tetragonal CuGaHg2Te4 [I-42m] was studied in r2SCAN+rVV10, where its volume per atom equals 30.7 Å^3/atom.
Within r2SCAN+rVV10, KBiCu2S3 [P-1] is found to have a volume per atom of 21.8 Å^3/atom.
tetragonal Ba3O7Ti2 [I4/mmm] (no spin) was studied in r²SCAN, where its volume per atom equals 14.3 Å^3/atom.
tetragonal MgSc2Si2 [P4/mbm] was studied in r²SCAN, where its volume per atom equals 18.6 Å^3/atom.